Simulation summary

C₇H₃F₂Sb (space group P2₁/m, no. 11) was studied in r2SCAN+D3(BJ), where its formation energy equals -0.15 eV per atom.
La₂CrAlO₆ (space group P4/mmm, no. 123) was studied in DFT-PBEsol (remark: not the ground state), where its lowest optical phonon at the zone centre (negative if imaginary) equals -117.9 cm⁻¹.
AuRhO₂ (space group P6₃/mmc, no. 194) was studied in SevenNet-0 (machine-learned potential), where its volume equals 13.3 Å³ per atom.
Sr₂ZnO₂I₂ (space group C2/m, no. 12) was studied in DFT-r2SCAN, where its calculated band gap equals 3.90 eV.
CaZnOS (space group P63mc) was studied in DFT-PBEsol, where its formation energy equals -1.93 eV per atom.
Within DFT (LDA), Ba4IrSe6 (space group R-3c) (remark: doubtful: it includes the strain energy of another functional's geometry) is found to have a formation energy of -1.62 eV per atom.
Within MVS, Tl₄CdHgSi₂Te₈ (space group P4̄2m, no. 111) (remark: doubtful) is found to have an extinction coefficient at 589 nm of 0.384.
Within DFT-HSE06, Sr₂HfSnO₆ (space group P4/mmm, no. 123) is found to have a calculated smallest direct gap of 4.835 eV.
Within DFT-HSE06, Li₂ZnGeS₂Se₂ (space group Fmm2, no. 42) is found to have a calculated band gap of 2.40 eV.
Within DFT-r2SCAN, CsSnSb (space group P6₃mc, no. 186) is found to have a calculated smallest direct gap of 0.514 eV.
Within PET-MAD-S 1.6 (machine-learned potential), HfTi2Ga4 (space group Immm) (at 4 GPa) (remark: doubtful: it relaxed to a cell whose proportions differ from the given one's by over 8%) is found to have a volume of 16.1 Å³ per atom.
Within DFT-PBEsol, NaLiCuF₆ (space group P3̄1c, no. 163) is found to have a formation energy of -1.93 eV per atom.
Within DFT-r2SCAN, CoNi₃ (space group P4/nmm, no. 129) is found to have a volume of 10.6 Å³ per atom.
Within DFT (LDA), RuO4 (space group C2/c) (+2% biaxial strain in the (001) plane) is found to have a volume of 13.6 Å³ per atom.
Sc₃Pt₂In (space group P4/mmm, no. 123) was studied in LDA+SOC, where its calculated band gap equals 0.00 eV.
Pt2Cu (space group Fd-3m) was studied in DFT-r2SCAN, where its formation energy equals 0.21 eV per atom.
Within TPSS, AlNbCN (space group P6̄m2, no. 187) (remark: doubtful: it includes the strain energy of another functional's geometry) is found to have a formation energy of -0.67 eV per atom.
Mg₃NbAu₄ (space group P4/mmm, no. 123) (under biaxial strain of +1% in the (001) plane) was studied in DFT-r2SCAN, where its volume equals 17.5 Å³ per atom.
Within r2SCAN0, LiCaFeO₃ (space group C2, no. 5) is found to have a largest spin moment on one atom of 4.233 μB.
Within GLLB-SC, BeZn₄Se₅ (space group I4̄, no. 82) is found to have a hole mass (harmonic mean over directions) of 0.313 m_e.
Within RPA@r2SCAN, V3Al (space group P63/mmc) is found to have a formation energy of -0.09 eV per atom.
Within DFT-HSE06, Sr2SeTe (space group P4/nmm) is found to have an electron effective mass of 0.22 electron masses.
K₂PtF₆ (space group P3̄m1, no. 164) was studied in SCAN (remark: doubtful), where its electron effective mass equals 3.14 electron masses.
Ag₄Zn₂SnSiO₈ (space group P1, no. 1) (under biaxial strain of -1.6% in the (100) plane) was studied in DFT-PBEsol, where its volume equals 13.5 Å³ per atom.
Within DFT (LDA), Sc2TeS (space group P4/mmm) is found to have a formation energy of -1.51 eV per atom.
Within DFT-r2SCAN, Al4NP2Sb (space group P1) is found to have a density of 3.145 g/cm³, a mean distance to the nearest neighbour of 2.135 Å, a lattice constant a of 7.443 Å, a lattice constant b of 7.599 Å and a lattice constant c of 7.785 Å.
Within DFT-r2SCAN, VCrIr₁₀ (space group Imm2, no. 44) is found to have a density of 20.12 g/cm³, a mean distance to the nearest neighbour of 2.667 Å, a lattice constant a of 8.178 Å, a lattice constant b of 8.656 Å, a lattice constant c of 4.723 Å and a mean distance from the Cr site to its 12 nearest neighbours of 2.694 Å.
Pb5Ge3O8 (space group Cm) was studied in DFT-HSE06, where its calculated band gap equals 2.65 eV.
Within DFT-HSE06, V4GaC2As (space group P-6m2) is found to have a bulk modulus of 208 GPa.
Within DFT-PBEsol, CsTlLi₂Br₄ (space group I4̄2m, no. 121) is found to have an electron effective mass of 0.54 electron masses.
Ta₂Pb (space group I4/mmm, no. 139) was studied in AM05 (remark: without LO-TO splitting), where its highest zone-center phonon equals 164 cm⁻¹.
Lu2NBi (space group P4/nmm) was studied in r2SCAN+SOC, where its formation energy equals -1.43 eV per atom.